Within r²SCAN+rVV10, VAs (I41md) is found to have an average volume per atom of 14.9 Å³/atom.

Within r2SCAN meta-GGA, Y3Pd2Hg4 (C2/m) is found to have a mean distance d_avg of the 3 nearest atoms from the Hg site of 2.784 angstrom.

BiLaMg2O6 (R3, rhombohedral) (R3 configuration, 25% heteroatomic pairs) was studied in HSE12s (remark: doubtful: it includes the strain energy of another functional's geometry), where its energy measured from that of the R3 ordering with an unlike-pair fraction of 100% equals 38.42 meV/atom.

Within DFT (PBEsol), AlWZr2 (P4/mmm, tetragonal) is found to have a bulk modulus K of 137 GPa.

Within DFT (PBEsol), Ge4RuP4 (P1, triclinic) (uniaxial [100] strain of -0.75%) is found to have a directionally averaged hole effective mass (harmonic mean) of 1.175 m0, an energy relative to the unstrained structure of 0.469 meV/atom and a longitudinal stress in uniaxial tension (+) or compression (−) of -1.050 GPa.

Within DFT (PBEsol), VCrCa2O6 (C2/m, monoclinic) is found to have an average volume per atom of 10.5 Å³/atom.

Within DFT (PBEsol), Ca2Ga2O5 (Ima2) (-1% biaxial strain in the (001) plane) (remark: doubtful) is found to have a directionally averaged hole effective mass (harmonic mean) of 1.001 m0.

Within r2SCAN meta-GGA, Li4CaSr5 (P4/mmm, tetragonal) (lattice fixed to that of Sr5CaMg4) is found to have an average distance from each atom to its closest neighbor of 3.670 angstrom and a mean distance d_avg of the 8 nearest atoms from the Li site of 3.640 angstrom.

AlNiPdHf (P63mc, hexagonal) was studied in SevenNet-0 (machine-learned potential), where its GH equals 39.31 GPa, its Young's modulus (Voigt–Reuss–Hill average) equals 108.7 GPa, its total energy with respect to the P-3m1 structure equals -3.09 meV/atom, its polycrystalline Poisson's ratio ν (Hill average) equals 0.383, its polycrystalline longitudinal elastic wave velocity vl equals 4.612 km s⁻¹ and its vt (polycrystal) equals 2.011 km s⁻¹.

CoMoSi (P4/nmm, tetragonal) was studied in PBEsol+SOC (remark: doubtful: it includes the strain energy of another functional's geometry), where its total energy with respect to the Pnma structure equals 83.09 meV/atom.

NiRhMo2 (P4/mmm, tetragonal) was studied in MACE-MPA-0 (machine-learned potential), where its bulk modulus K equals 265 GPa.

Within optB88-vdW, Au5Ag4Sb (P3m1) (at 16 GPa) is found to have a mean density of states in a window of roughly ±0.2 eV centred on EF of 0.253 states/eV per atom.

Mn8Co10NiPd (I4/mmm) (at 7.5 GPa) was studied in r2SCAN meta-GGA, where its magnetic moment per atom equals 1.84 μ_B/atom.

ZnCd2Mg2S5 (Imm2, orthorhombic) was studied in AK13, where its directionally averaged hole effective mass (harmonic mean) equals 0.903 m0 and its median optical excitation energy equals 8.058 eV.

In5AlP6 (P31m, trigonal) was studied in r2SCAN meta-GGA, where its D_calc equals 4.402 g/cc, its average distance from each atom to its closest neighbor equals 2.474 angstrom, its unit-cell parameter a equals 7.123 angstrom, its c lattice constant equals 6.756 angstrom and its mean distance d_avg of the 4 nearest atoms from the P site equals 2.525 angstrom.

NbGe2O6 (P-31m, trigonal) was studied in r2SCAN meta-GGA, where its polycrystalline Poisson's ratio ν (Hill average) equals 0.282, its polycrystalline longitudinal elastic wave velocity vl equals 8.300 km s⁻¹, its vt (polycrystal) equals 4.573 km s⁻¹ and its θD^el equals 700.2 K.

Within r2SCAN meta-GGA, MnAuHf (I4mm, tetragonal) (lattice fixed to that of HfPdMn) is found to have a magnetic moment per atom of 0.00 μ_B/atom.

Within DFT (PBEsol), NiPdPtFe5 (Imma, orthorhombic) is found to have a mean density of states in a window of roughly ±0.4 eV centred on EF of 1.011 states/eV per atom, a spin polarization near EF of -36.23 %, a highest spin moment of any atom of 2.672 μB and a ΔE vs. Amm2 order of 0.044 meV/atom.

Au4V (C2/m, monoclinic) (biaxially strained by +1% in the (100) plane) was studied in DFT-LDA, where its calculated E_gap equals 0.00 eV.

ZnAu2Ba2 (C2/m, monoclinic) (biaxially strained by +1.6% in the (001) plane) was studied in HSE03, where its average volume per atom equals 31.7 Å³/atom.

Within SevenNet-0 (machine-learned potential), Co7Mo6 (R-3m, rhombohedral) (uniaxial [0001] strain of +0.8%) is found to have an energy relative to the unstrained structure of 0.498 meV/atom and a longitudinal stress in uniaxial tension (+) or compression (−) of 1.544 GPa.

Within DFT (PBEsol), Fe6Co (R-3m) (at 4.5 GPa) is found to have a mean density of states in a window of roughly ±0.2 eV centred on EF of 0.862 states/eV per atom, a spin polarization near EF of 34.20 %, a highest spin moment of any atom of 2.401 μB, a magnetocrystalline anisotropy energy (positive for an easy axis) of 0.004 meV/atom, a K_MCA (> 0 for an easy axis) of 0.062 MJ/m³ and an orbital magnetic moment μL of the most magnetic species of 0.045 μB.

Within r2SCAN meta-GGA, Ga2AuBa (Cmcm, orthorhombic) is found to have a D_calc of 7.931 g/cc, an average distance from each atom to its closest neighbor of 2.849 angstrom, a unit-cell parameter a of 4.359 angstrom, a cell length b of 12.47 angstrom, a c lattice constant of 7.296 angstrom and a mean distance d_avg of the 6 nearest atoms from the Au site of 2.656 angstrom.

Al5Zn2Ti (C2/m, monoclinic) (biaxially strained by +2% in the (010) plane) was studied in optPBE-vdW, where its calculated E_gap equals 0.00 eV.

In4Cu4Se7S (Imm2, orthorhombic) (uniaxial [010] strain of -3.6%) was studied in HSE06 hybrid DFT, where its calculated E_gap equals 0.70 eV.

B2 FeRh was studied in TM, where its magnetic moment per atom equals 2.13 μ_B/atom. Measurements on FeRh (Pm-3m) find a saturation moment per atom of 1.85 μB (CsCl-type, polycrystal, 52.0 at.% Rh; high-temperature ferromagnetic phase, extrapolated to 0 K, magnetization).

L12 Ru3Nb (Pm-3m, cubic) was studied in r2SCAN meta-GGA, where its bulk modulus K equals 285 GPa.

Within r2SCAN meta-GGA, hexagonal Sb2Te (P-3m1, trigonal) (uniaxial [11-20] strain of +1.5%) is found to have a mean density of states in a window of roughly ±0.2 eV centred on EF of 0.067 states/eV per atom.

LuNaTe2 (P3m1, trigonal) (P3m1 configuration, 25% heteroatomic pairs) was studied in DFT (PBEsol), where its ΔHf equals -0.96 eV/atom.

Within PET-OMat-S (machine-learned potential), AlPtRhRu (F-43m, cubic) is found to have a ΔHf of -0.26 eV/atom.

Within HSE06 hybrid DFT, VSr3N3 (Cmcm, orthorhombic) (lattice fixed to that of Sr3NbN3) is found to have a calculated E_gap of 1.78 eV.

Within LDA+SOC, Al4Ni2Mn (R-3m, rhombohedral) is found to have a mean density of states in a window of roughly ±0.2 eV centred on EF of 0.704 states/eV per atom, a highest spin moment of any atom of 1.528 μB and a maximum absolute site-resolved orbital moment m_orb of 0.046 μB.